Computed values

gaseous Si(OH)(OtBu), name: (tert-butoxo)(hydroxo)silicon by B2GP-PLYP-D3(BJ)//ωB97X-D3(BJ) (remark: not checked against measurements) -> vertical ionization energy 8.96 eV, adiabatic ionization energy 8.30 eV
gaseous MgEt(OH), name: ethyl(hydroxo)magnesium by PBE0-D3(BJ)//ωB97X-D3(BJ) (remark: not checked against measurements) -> vertical ionization energy 8.88 eV, adiabatic ionization energy 8.15 eV, adiabatic electron affinity 0.31 eV, anion vertical detachment energy 0.74 eV
gaseous ZrH4, name: zirconium tetrahydride by PBE0-D3(BJ)//ωB97X-D3(BJ) (remark: not checked against measurements) -> vertical ionization energy 10.70 eV, adiabatic ionization energy (the cation is rearranged) 8.09 eV, vertical electron affinity 0.68 eV, adiabatic electron affinity 0.95 eV, anion vertical detachment energy 1.14 eV
gaseous SnCl3(NH2), name: amidotrichlorotin by r2SCAN-D4//ωB97X-D3(BJ) (remark: not checked against measurements) -> vertical ionization energy 10.33 eV, adiabatic ionization energy 9.52 eV, vertical electron affinity 0.73 eV, adiabatic electron affinity 2.16 eV, anion vertical detachment energy 3.49 eV
gaseous SiCl3(SH), name: trichloro(sulfanyl)silane by PBE0-D3(BJ)//ωB97X-D3(BJ) (remark: not checked against measurements) -> vertical ionization energy 10.28 eV, adiabatic ionization energy 9.88 eV, adiabatic electron affinity 0.76 eV, anion vertical detachment energy 2.86 eV
gaseous RuI2(CO), name: carbonyldiiodoruthenium by B2GP-PLYP-D3(BJ)//ωB97X-D3(BJ) (remark: not checked against measurements) -> vertical ionization energy 8.45 eV, adiabatic electron affinity 3.42 eV
gaseous MgBr, name: magnesium monobromide by CCSD(T)//ωB97X-D3(BJ) (remark: not checked against measurements) -> vertical ionization energy 7.66 eV, adiabatic ionization energy 7.61 eV, vertical electron affinity 1.54 eV, adiabatic electron affinity 1.68 eV, anion vertical detachment energy 1.80 eV
gaseous W(OH), name: hydroxotungsten by PBE0-D3(BJ)//ωB97X-D3(BJ) (remark: not checked against measurements; a ground state's spin is unsure) -> vertical ionization energy 7.21 eV, adiabatic ionization energy 7.15 eV, vertical electron affinity 0.85 eV, adiabatic electron affinity 0.93 eV
gaseous ZrF4(NMe3), name: tetrafluoro(trimethylamine)zirconium by r2SCAN-D4//ωB97X-D3(BJ) (remark: not checked against measurements) -> vertical ionization energy 10.20 eV, adiabatic ionization energy (the cation is in loosely held pieces) 8.34 eV
gaseous BH2(vinyl), name: vinylborane by PBE0-D3(BJ)//ωB97X-D3(BJ) (remark: not checked against measurements) -> vertical ionization energy 10.84 eV, adiabatic ionization energy 9.76 eV, vertical electron affinity 0.26 eV, adiabatic electron affinity 0.48 eV, anion vertical detachment energy 0.51 eV
gaseous Ti(SiH3)Cl3, name: trichloro(silyl)titanium by PBE0-D3(BJ)//ωB97X-D3(BJ) (remark: not checked against measurements) -> vertical ionization energy 9.53 eV, adiabatic ionization energy (the cation is rearranged) 7.75 eV, vertical electron affinity 2.11 eV, adiabatic electron affinity 2.69 eV, anion vertical detachment energy 3.07 eV
gaseous PtS, name: platinum monosulfide by B2GP-PLYP-D3(BJ)//ωB97X-D3(BJ) (remark: not checked against measurements) -> vertical ionization energy 9.40 eV, adiabatic ionization energy 9.42 eV
gaseous SbH2Et, name: ethyldihydridoantimony by CCSD(T)//ωB97X-D3(BJ) (remark: not checked against measurements) -> vertical ionization energy 8.99 eV, adiabatic ionization energy 8.52 eV
gaseous SnOF, name: fluorooxotin by r2SCAN-D4//ωB97X-D3(BJ) (remark: not checked against measurements) -> vertical ionization energy 10.44 eV, vertical electron affinity 2.69 eV, adiabatic electron affinity 2.97 eV, anion vertical detachment energy 3.16 eV
gaseous Cu(NEtMe), name: (ethylmethylamido)copper by r2SCAN-D4//ωB97X-D3(BJ) (remark: not checked against measurements) -> vertical ionization energy 6.85 eV, adiabatic ionization energy 6.63 eV, vertical electron affinity 0.90 eV, adiabatic electron affinity 0.97 eV, anion vertical detachment energy 1.11 eV
gaseous InMe2(CH2tBu), name: dimethyl(neopentyl)indium by B2GP-PLYP-D3(BJ)//ωB97X-D3(BJ) (remark: not checked against measurements) -> vertical ionization energy 8.46 eV, adiabatic ionization energy 7.49 eV, adiabatic electron affinity 0.26 eV, anion vertical detachment energy 0.98 eV
gaseous MoH4, name: molybdenum tetrahydride by r2SCAN-D4//ωB97X-D3(BJ) (remark: not checked against measurements) -> vertical ionization energy 9.52 eV, adiabatic ionization energy (the cation is rearranged) 8.09 eV, vertical electron affinity 0.60 eV, adiabatic electron affinity 1.15 eV, anion vertical detachment energy 1.59 eV
gaseous TeH(NCO), name: hydrido(isocyanato)tellurium by CCSD(T)//ωB97X-D3(BJ) (remark: not checked against measurements) -> vertical ionization energy 8.86 eV, adiabatic ionization energy 8.76 eV, vertical electron affinity 0.44 eV, adiabatic electron affinity 1.60 eV, anion vertical detachment energy 2.85 eV
gaseous Sn(O)Me2, name: dimethyloxotin by B2GP-PLYP-D3(BJ)//ωB97X-D3(BJ) (remark: not checked against measurements) -> vertical ionization energy 8.72 eV, adiabatic electron affinity 1.08 eV, anion vertical detachment energy 2.32 eV
gaseous W(NtBu)(NMe2)2, name: (tert-butylimido)bis(dimethylamido)tungsten by r2SCAN-D4//ωB97X-D3(BJ) (remark: not checked against measurements) -> vertical ionization energy 5.46 eV, adiabatic ionization energy 5.44 eV, adiabatic electron affinity 0.26 eV, anion vertical detachment energy 0.69 eV
gaseous BBr3(NCMe), name: (acetonitrile)tribromoboron by PBE0-D3(BJ)//ωB97X-D3(BJ) (remark: not checked against measurements) -> vertical ionization energy 8.85 eV, adiabatic ionization energy 8.63 eV, vertical electron affinity 0.20 eV, adiabatic electron affinity 1.56 eV, anion vertical detachment energy 3.28 eV
gaseous ZrOCl2, name: dichlorooxozirconium by ωB97M-V//ωB97X-D3(BJ) (remark: not checked against measurements) -> vertical ionization energy 11.41 eV, adiabatic ionization energy 10.61 eV, vertical electron affinity 1.83 eV, adiabatic electron affinity 2.01 eV, anion vertical detachment energy 2.14 eV
gaseous AsH(iPr), name: hydrido(isopropyl)arsenic by ωB97M-V//ωB97X-D3(BJ) (remark: not checked against measurements) -> vertical ionization energy 8.30 eV, adiabatic ionization energy (the cation is rearranged) 7.72 eV, vertical electron affinity 0.94 eV, adiabatic electron affinity 1.03 eV, anion vertical detachment energy 1.03 eV
gaseous Ru(dmbd), name: (2,3-dimethylbutadiene)ruthenium by ωB97M-V//ωB97X-D3(BJ) (remark: not checked against measurements) -> vertical ionization energy 6.19 eV, adiabatic ionization energy 6.03 eV, vertical electron affinity 0.20 eV, adiabatic electron affinity 0.25 eV, anion vertical detachment energy 0.22 eV